orthorhombic CrCo2 (Pnma, no. 62) (on the lattice of CrRh2) was studied in MACE-MPA-0 (machine-learned potential), where its bulk modulus B0 equals 41 GPa.
Within DFT (LDA), trigonal Sc2C (P-3m1, no. 164) is found to have a density of states N(E) averaged over approximately EF ± 0.2 eV of 0.930 states/eV per atom and an avg. Fermi velocity vF of 2.105 10⁵ m/s.